Crystal, Case, Theory, Remark, Defect transition level (+1/0) above EV of ZnO [eV], Defect transition level (+1/-1) above EV of ZnO [eV]
interstitial H near the interface of amorphous Al2O3 on ZnO(11-20), "1.9 Å into the amorphous Al2O3 from interface 1, bonded to 1 O at charge +1, bonded to 1 Al at charge -1", r2SCAN, one site in one model; one charge is only metastable; the same calculation in HSE06 missed its lab check, 4.29, 2.56